Simulation summary

With r2SCAN+U+rVV10, we obtain for Ag2NiI4 [Fmm2] a volume per atom of 34.4 Å³/atom.

With r²SCAN, we obtain for Sr4IrPd [C2/c] a volume per atom of 32.8 Å³/atom.

Calculations on Cu2AsTe4 [P-42m] with r2SCAN+rVV10 yield a volume per atom of 27.6 Å³/atom.

Calculations on CsMo6Te7 [R-3] with r2SCAN+rVV10 yield a volume per atom of 27.9 Å³/atom.

With r2SCAN+rVV10, we obtain for C20H11ClN2O3 [P-1] a volume per atom of 10.0 Å³/atom.

With r²SCAN, we obtain for In3Ga3Sn [R-3] a volume per atom of 23.8 Å³/atom.

Calculations on AuGe5Se4 [I4/mmm] with r²SCAN yield a volume per atom of 21.3 Å³/atom.

With r²SCAN, we obtain for LaMg6Zn2 [P4/mmm] a volume per atom of 22.6 Å³/atom.